DFT results

With rVV10, we obtain for a neutral vacancy on the S sublattice (site 1 of 5) in MoW₃S₅Te₃ (P3m1) (supercell size: 36 atoms, reference: pure elements) a formation enthalpy of 3.47 eV.
With vdW-DF3-opt2, we obtain for a neutral Sc vacancy in Sc3ZrO (Pm-3m) (40-atom cell, from the pure elements) (remark: doubtful: it includes the strain energy of another functional's geometry) a formation enthalpy of 2.77 eV.
Calculations on a neutral Ta vacancy in TaNbW2 (Fm-3m) (32-atom cell, from the pure elements) with r²SCAN+SOC yield a formation enthalpy of 5.11 eV.
With vdW-DF3-opt2, we obtain for a neutral Zn-on-In antisite defect in zinc indium selenide (P4̄2m) (supercell size: 28 atoms, reference: pure elements) (remark: doubtful: it includes the strain energy of another functional's geometry) a formation enthalpy of 0.91 eV.
Calculations on a neutral vacancy on the Ga sublattice (site 1 of 4) in Al₂Ga₄N₅P (Cm) (supercell size: 36 atoms, reference: pure elements) with r2SCAN yield a formation enthalpy of 5.82 eV.
With optB86b-vdW, we obtain for a neutral interstitial H atom in Ir₃Ca₂Si (R3̄m) (supercell size: 24 atoms, reference: pure elements) (remark: doubtful: it includes the strain energy of another functional's geometry) a formation enthalpy of -0.01 eV.
Calculations on a neutral vacancy on the Cd sublattice (site 2 of 2) in Zn₂HgCd₂S₅ (Cm) (supercell size: 30 atoms, reference: pure elements) with MACE-MPA-0 (machine-learned potential) yield a formation enthalpy of 2.78 eV.
Calculations on a neutral P self-interstitial in Ga₂In₅P₆As (R3m) (supercell size: 42 atoms, reference: pure elements) with HSE06 (remark: doubtful: it includes the strain energy of another functional's geometry) yield a formation enthalpy of 2.96 eV.
Calculations on a neutral Pd self-interstitial in Zn₂PdF₆ (P3̄1m) (supercell size: 27 atoms, reference: pure elements) with SevenNet-l3i5 (machine-learned potential) yield a formation enthalpy of 2.30 eV.
Calculations on a neutral vacancy on the Ta sublattice (site 2 of 2) in MoTa₂ZrS₈ (Pmm2) (supercell size: 24 atoms, reference: pure elements) with MACE-MPA-0 (machine-learned potential) (remark: doubtful: it includes the strain energy of another functional's geometry) yield a formation enthalpy of 5.22 eV.
Calculations on a neutral W-on-S antisite defect in tungsten sulfide selenide (P6̄m2) (supercell size: 24 atoms, reference: pure elements) with rev-vdW-DF2 yield a formation enthalpy of 6.42 eV.
Calculations on a neutral vacancy on the Ag sublattice (next to 7 Ag, 2 Au and 3 Pd) in Ag₄AuPd (C2/m) (supercell size: 36 atoms, reference: pure elements) with PET-OMat-S (machine-learned potential) yield a formation enthalpy of 0.88 eV.